First-principles data

Compound  Case  Functional  (+1/0) donor level above the valence band [eV]  (+1/0) donor level below the conduction band [eV]
rhombohedral lanthanum aluminum oxide  vanadium replacing aluminum, overall spin moment 1 μB when the defect charge is +1, 2 μB when it is 0  DD-r2SCAN  2.97  3.28